- Mg monomer at a B step, the kind with triangular microfacets, on Mg(0001): PBEsol (remark: the same calculation in r2SCAN+rVV10 missed its lab check on metal adatoms) adatom binding energy at the foot of the step, relative to the free atom (negative if bound) -1.467 eV
- a single Ir adatom at a B step (with a triangular microfacet) of Os(0001): RPBE (remark: the same calculation in r2SCAN+rVV10 missed its lab check on metal adatoms) adatom binding energy at the foot of the step, relative to the free atom (negative if bound) -6.183 eV